DFT results

SevenNet-0 (machine-learned potential) run on ZrNiAgAl in P-6m2, no. 187 finished: formation energy = -0.34 eV per atom
r2SCAN-L run on CdHgZn3Se5 in R3m (remark: doubtful: it includes the strain energy of another functional's geometry) finished: formation energy = -0.62 eV per atom